Computed values

1. monoclinic BaUMoO₆ [C2/c]: r²SCAN+U shifted to the HSE06 gap computed absorption onset energy minus bandgap 0.21 eV, direct-transition absorption onset at α = 10 × 10⁴ cm⁻¹ 2.65 eV, absorption coefficient at 589 nm from direct transitions 1.6 per μm, maximum theoretical PV efficiency for a 0.5-micrometer-thick absorber (direct absorption only) 18.4 %
2. tetragonal MgIn₁₅Bi₄ [P4/mmm]: r²SCAN+rVV10 electric field gradient Vzz at Mg 0.24 ×10²¹ V/m², magnesium electric field gradient (EFG) asymmetry parameter 0.00, magnitude of CQ(Mg) 1.15 MHz, highest NQR transition frequency for Mg 0.345 MHz
3. rhombohedral Mg₄ZnTa₃N₈ [R3̄m]: r²SCAN computed electronic band gap Eg with SOC included 0.00 eV
4. tetragonal Ba₂Pd₄AuIn₃ [P4̄m2]: r²SCAN absorptive part of the interband relative permittivity at 3 eV 7.4, absorptive part of the interband relative permittivity at 5 eV 4.0